Calculations on tetragonal ordered AgIn0.5Ga0.5Se2 (I-4, no. 82) (+2.4% biaxial strain in the (110) plane) with PBEsol yield an elastic strain energy of 7.483 meV/atom and an average in-plane normal stress (+ tensile, − compressive) of 2.000 GPa.